DFT results

1. monoclinic HfO2 (P21/c), Ti on Hf's site next to a vacancy of O, on the O site with 3 Hf neighbours at a mean 2.08 Å, net spin 0 μB at charge +2 and 1 μB at charge +1: HISS (remark: from an extrapolated curve; such barriers missed their lab check, and real ones can be far lower) classical capture barrier from the configuration-coordinate curves (electron capture at charge +2) 1.01 eV